Calculated properties

Compound	Symmetry	System	Functional	Remark	Result
reaction Mo((CH3)3CN)2Cl2* → Mo(CH3C(CH2)(CH3)N)((CH3)3CN)Cl2* + H* on Mo(110)	-	-	rev-vdW-DF2	this method puts whole depositions too far uphill	reaction energy at infinite separation of the adsorbed species -0.76 eV
pristine am-InGaZnO4 surface	-	C atom (bonded to 4 C) of intact adsorbed dicobalt hexacarbonyl tert-butylacetylene, surface coverage 0.86 nm⁻²	PBEsol ΔSCF on r2SCAN+rVV10 geometries	not checked against measurements; one small patch, and a learned potential made the glass	core-level C 1s binding-energy shift (relative to C bonded to 4 C in gaseous CCTBA) -0.33 eV
AlN(10-10), with one NH2 on each top Al and one H on each top N	-	etch step *Al + *NH2 + HCl(g) → *Al-Cl + NH3(g) (HCl turning NH2 into NH3), 0.93 nm² cell	r2SCAN+rVV10	-	Al-Cl distance in the product between the atoms that were meant to bond 3.76 Å
Ru	P63/mmc	open [1-100] step on the (0001) surface, single-layer height, without reconstruction	PBEsol	not checked against measurements; not resolved from the numerical error	step interaction parameter A (E_int/L = A/w² for step length L and terrace width w) 205 meV Å
reactant complex of the gas-phase oxidative addition Rh(EtCp)(CO) + HCl → RhH(EtCp)Cl(CO)	-	spin multiplicity 1	PW6B95-D3(BJ)//ωB97X-D3(BJ)	not checked against measurements	relative enthalpy at 298 K (vs. separated reactants) -58.3 kJ/mol
the reaction Ti(CH3)2* → Ti(CH3)* + CH3* on Si-terminated C54-TiSi2(111)	-	-	rev-vdW-DF2	this method puts whole depositions too far uphill	reaction energy at infinite separation of the adsorbed species -0.38 eV
gas-phase reaction e + WSF → WS + F⁺ + 2e	-	-	r2SCAN-D4//ωB97X-D3(BJ)	not checked against measurements; a ground state's spin is unsure	thermodynamic threshold energy at 0 K 24.00 eV
pair of neutral P and Ba atoms in vacuum	-	lowest state found, referenced to the free atoms	scalar-relativistic LDA	not checked against measurements	interatomic potential energy U(r) at r = 2 Å -0.214 eV; interatomic potential energy U(r) at r = 2.2 Å -2.054 eV; interatomic potential energy U(r) at r = 2.4 Å -2.704 eV
4H-SiC	-	carbon-vacancy pair (C_Si–V_Si), 4H polytype, charge -2, spin 1, on the hexagonal site of Si and the quasi-cubic site of Si, about C1 symmetry, nucleus: C with 4 C at 1.57 to 1.69 Å, part of the defect, 1.57 Å from the atom with the most spin	PBEsol on HSE06 geometries	-	carbon-13 contact hyperfine coupling -10.9 MHz; ¹³C anisotropic hyperfine parameter b (A∥ = a + 2b) 0.36 MHz; net spin within the atom's Voronoi cell -0.002 electrons
chlorine-covered (110) surface of silicon	-	reaction AsH3(g) + Cl* → AsH2* + HCl(g) (exchange with a surface group; the two bonds swap partners) at a surface Si atom, cell area 1.25 nm²	r2SCAN+rVV10	includes the strain of a crowded layer	outward dipole moment of the cell at the transition state relative to the unreacted surface 0.24 e Å; Hirshfeld charge at the TS geometry of the Si atom taking part in the reaction 0.02 e; Hirshfeld charge at the TS geometry of the Cl atom taking part in the reaction 0.02 e; Hirshfeld charge at the TS geometry of the As atom taking part in the reaction 0.06 e; Hirshfeld charge at the TS geometry of the H atom taking part in the reaction 0.06 e
gas-phase ion-pair formation e⁻ + GaMe2(OCH2CF3) → GaMe(OCH2CF3)⁺ + CH3⁻ + e⁻	-	-	B2GP-PLYP-D3(BJ)//ωB97X-D3(BJ)	not checked against measurements	thermodynamic threshold energy at 0 K 9.73 eV
the aqueous cleavage of the Si-F bond of Si(OH)3-F by water (helped by NH3)	-	3 further explicit waters, etchant at 1 mol/L, associative path	LC-ωPBE-D3(BJ)/SMD//B3LYP-D4	this method missed its lab check	ΔGPC relative to isolated reactants (T = 25 °C) -4.3 kJ/mol